{"formula": "Sr3NiFe2O9", "sg": "P-3m1, No. 164", "xc": "r2SCAN+U", "m(Ni) [Bohr magnetons]": 1.30, "m(Fe) [Bohr magnetons]": 3.21}
{"formula": "UFe6Ga6", "sg": "Immm, No. 71", "xc": "DFT-r2SCAN", "m(U) [Bohr magnetons]": -2.31}
{"formula": "Tl2LaCeSe4", "sg": "P2/m, No. 10", "xc": "r2SCAN+rVV10", "m(Ce) [Bohr magnetons]": 1.01}
{"formula": "CuRuF6", "sg": "P-1", "xc": "DFT-r2SCAN", "m(Cu) [Bohr magnetons]": 0.73, "m(Ru) [Bohr magnetons]": 1.19}
{"formula": "InPuCl5", "sg": "C2/c, No. 15", "xc": "r2SCAN+rVV10", "m(Pu) [Bohr magnetons]": 3.89}
{"formula": "Fr2RbV3F12", "sg": "R-3", "xc": "r2SCAN+U", "m(V) [Bohr magnetons]": 1.51}
{"formula": "EuMgZnAs2", "sg": "P3m1, No. 156", "xc": "DFT-r2SCAN", "m(Eu) [Bohr magnetons]": 6.84}
{"formula": "Ba2ScNpO6", "sg": "C2/m, No. 12", "xc": "DFT-r2SCAN", "m(Np) [Bohr magnetons]": 1.80}
{"formula": "V6AlSb", "sg": "Pm-3", "xc": "DFT-r2SCAN", "m(V) [Bohr magnetons]": 0.21}
{"formula": "La5NiFe4O15", "sg": "C2/m", "xc": "r2SCAN+U", "m(Ni) [Bohr magnetons]": 1.43}
{"formula": "RbCu2RhCl8", "sg": "P-3, No. 147", "xc": "r2SCAN+rVV10", "m(Cu) [Bohr magnetons]": 0.52, "m(Rh) [Bohr magnetons]": 0.11}
{"formula": "PdCr3S6", "sg": "R-3", "xc": "DFT-r2SCAN", "m(Pd) [Bohr magnetons]": -0.31, "m(S) [Bohr magnetons]": -0.06}
{"formula": "Ba2FeO4", "sg": "I4/mmm, No. 139", "xc": "r2SCAN+U", "m(Fe) [Bohr magnetons]": 3.49}
{"formula": "MnNi9Ge2", "sg": "P4/mmm", "xc": "DFT-r2SCAN", "m(Mn) [Bohr magnetons]": 3.59}
{"formula": "LaNiPoO6", "sg": "C2, No. 5", "xc": "r2SCAN+U", "m(Ni) [Bohr magnetons]": 0.98}
{"formula": "Ba6PtIn2", "sg": "P21/c", "xc": "DFT-r2SCAN", "m(Pt) [Bohr magnetons]": 0.03, "m(In) [Bohr magnetons]": 0.31}
{"formula": "Ba2CuZnMn2F14", "sg": "C2/c, No. 15", "xc": "r2SCAN+U", "m(Cu) [Bohr magnetons]": -0.76, "m(Mn) [Bohr magnetons]": 3.26}
{"formula": "Eu2CuS3", "sg": "Pnma, No. 62", "xc": "DFT-r2SCAN", "m(Cu) [Bohr magnetons]": -0.10}
{"formula": "CuV2Se4", "sg": "Pm, No. 6", "xc": "DFT-r2SCAN", "m(Cu) [Bohr magnetons]": -0.12}
{"formula": "EuGe2VO7", "sg": "C2, No. 5", "xc": "r2SCAN+U", "m(Eu) [Bohr magnetons]": 6.19, "m(V) [Bohr magnetons]": 1.31}
{"formula": "perovskite PbRuO3", "sg": "Pnma, No. 62", "xc": "DFT-r2SCAN", "m(Ru) [Bohr magnetons]": 1.11}
{"formula": "GdCrI6", "sg": "C2, No. 5", "xc": "r2SCAN+U+rVV10", "m(Gd) [Bohr magnetons]": 7.01, "m(Cr) [Bohr magnetons]": 3.21}
{"formula": "CsPaSe2", "sg": "P21/m, No. 11", "xc": "r2SCAN+rVV10", "m(Pa) [Bohr magnetons]": 1.33}
{"formula": "Rb3VCl7", "sg": "P4/mbm, No. 127", "xc": "r2SCAN+U+rVV10", "m(V) [Bohr magnetons]": 0.96}